r2SCAN on HSE06 geometries gives As on Si's site next to F on O's site in alpha-quartz SiO2 (P3221) (charge -1, spin 1/2, about C1 symmetry) (remark: this charge is never the stable one) a net spin magnetization summed over all As sites of 0.67 electrons, a net spin magnetization summed over all F sites of 0.03 electrons, a net spin magnetization summed over all O sites of 0.28 electrons and a net spin magnetization summed over all Si sites of 0.01 electrons.
HSE06 predicts that O_As–Vac_Ga in zinc-blende GaAs (F-43m, no. 216) (q = -1, S = 1/2, approximate Cs symmetry) has a net spin magnetization summed over all As sites of 0.84 electrons, a net spin magnetization summed over all Ga sites of 0.15 electrons and a net spin magnetization summed over all O sites of 0.00 electrons.